| compound | space group | system | theory | result |
|---|---|---|---|---|
| tungstenite (tungsten disulfide) | P6$_3$/mmc | W-on-S antisite defect | hybrid DFT (HSE06) | (0/1+) defect level above the top of the valence band 0.85 eV; (0/1+) defect level below the bottom of the conduction band 0.81 eV |
| Au3NbTe4 | P-43m | Ti on Nb's site | r²SCAN+rVV10 with HSE06 band edges | (1-/0) defect level above the top of the valence band 0.05 eV; (1-/0) defect level below the bottom of the conduction band 1.52 eV |
| GaMgAgF$_6$ | P$\bar{3}$1c | Ga-site Si | hybrid DFT (HSE06) | (0/1+) defect level above the top of the valence band 4.32 eV; (0/1+) defect level below the bottom of the conduction band 0.24 eV |
| BaNiO2 | Cmcm | O vacancy | hybrid DFT (HSE06) | (0/1+) defect level above the top of the valence band 1.23 eV; (0/1+) defect level below the bottom of the conduction band 1.45 eV; (1-/0) defect level above the top of the valence band 1.70 eV; (1-/0) defect level below the bottom of the conduction band 0.98 eV |